Calculated properties

## Ti2Sn3S6Se4 (space group C2/m), ultrathin sheet, 2 monolayers
TM results
WF: 5.97 eV